{"formula": "pristine p(2×2)-reconstructed Ge(100) with buckled dimers", "case": "surface Ge atom (bonded to 3 Ge, and to C of the adsorbate; 0.6 Å below the adsorbate-free surface's top heavy atom) beside intact adsorbed pyrrole, coverage 0.78 per nm²", "xc": "r2SCAN+rVV10", "shortest bond length Ge-Ge [Å]": 2.47, "longest bond length Ge-Ge [Å]": 2.59, "bond length Ge-C (to the adsorbate) [Å]": 2.33}